An O atom (bonded to 2 Ga and 1 Zn; 1.97 Å from the defect) at interstitial H (charge -1; as a hydroxyl; nearest metals Ga at 2.4 Å, Ga at 2.5 Å, Ga at 2.6 Å, Ga at 2.8 Å and Zn at 3.0 Å) in amorphous Ga-Zn oxide (Ga:Zn = 2:1) was studied in HSE06 on r²SCAN geometries (remark: such values missed their lab check; a learned potential made the glass; metals trap two of the electrons; includes a lasting rearrangement of the glass), where its ¹⁷O quadrupolar coupling constant C_Q equals 5.41 MHz. Within HSE06 on r²SCAN geometries, an O atom (bonded to 2 Ga and 1 Zn; 3.22 Å from the defect) at an O vacancy holding one H (charge -1; as H on metal; the missing O was bonded to 1 Ga and 3 Zn; nearest metals Ga at 1.7 Å, Zn at 1.9 Å, Zn at 2.1 Å, Zn at 2.3 Å and Ga at 3.5 Å) in a-GaZnO (Ga:Zn = 1:2) (remark: such values missed their lab check; a learned potential made the glass; metals trap two of the electrons, and in HSE06 such forms are almost never as stable as charge +1) is found to have a ¹⁷O quadrupolar coupling constant C_Q of 4.34 MHz. An O atom (bonded to 4 Zn at 1.85 to 2.07 Å) in a-GaZnO (Ga:Zn = 1:5) (quenched, defect-free, sample ID 6) was studied in r²SCAN with semicore states (remark: such values missed their lab check; a learned potential made the glass), where its ¹⁷O quadrupolar coupling constant C_Q equals 2.39 MHz. Within r²SCAN, an O atom (bonded to 1 In and 2 Ga; 2.66 Å from the defect) at an O vacancy (charge 0; the missing O was bonded to 3 Ga; nearest metals Ga at 1.5 Å, In at 2.2 Å, Ga at 2.8 Å, Ga at 2.9 Å and Ga at 3.4 Å) in amorphous In-Ga oxide (In:Ga = 1:2) (remark: such values missed their lab check; a learned potential made the glass) is found to have a ¹⁷O quadrupolar coupling constant C_Q of 4.88 MHz and an EFG asymmetry parameter η of 0.83.